Task: estimate the DFT-r2SCAN result for a neutral N vacancy in Ta4N5 (I4/m) (N-rich).
Answer: formation energy E<sub>f</sub> 2.66 eV

Task: estimate the DFT-r2SCAN result for a neutral O vacancy in NaBiTi2O6 (R3) (O-rich).
Answer: formation energy E<sub>f</sub> 4.71 eV